Computed values

Task: estimate the DFT-LDA result for As2 Ga1 In3 Sb2 (No. 6) (remark: doubtful: it includes the strain energy of another functional's geometry).
Answer: formation enthalpy -0.12 eV atom⁻¹

Q: What does DFT-LDA give for Au1 Ba4 Ni1 (No. 12)?
A: The formation enthalpy is -0.10 eV atom⁻¹.

Task: estimate the OFR2 result for Al1 Pt1 (No. 194).
Answer: average DOS within approximately ±0.2 eV of the Fermi level 0.247 states/eV per atom and mean magnitude of the group velocity on the Fermi surface 9.882 10⁵ m/s

Q: What does hybrid DFT (HSE06) give for Cu4 Pt5 Rh1 (No. 123)?
A: The formation enthalpy is -0.14 eV atom⁻¹.

Q: What does BEEF-vdW give for Ta7 Ti3 (No. 12)?
A: The mean atomic volume is 17.9 Å³/atom.

Task: estimate the MGGAC result for Br6 Ca1 K2 Pb1 (No. 225).
Answer: E_onset (α = 10 μm⁻¹) 4.865 eV, reflectivity at 589 nm 7.496 %, RI at 589 nm 1.754, 589 nm extinction coefficient 0.000, RI at 193 nm 2.196 and 193 nm extinction coefficient 0.486

Task: estimate the PET-MAD-S 1.6 (machine-learned potential) result for Cu2AlF5 (Immm).
Answer: lowest zone-center optical phonon frequency (negative if imaginary) 40.38 cm-1

Task: estimate the hybrid DFT (HSE06) result for BaLuCuS2Se (Cmcm) (on the lattice of BaLaCuS2Se).
Answer: theoretical E_g^dir 2.254 eV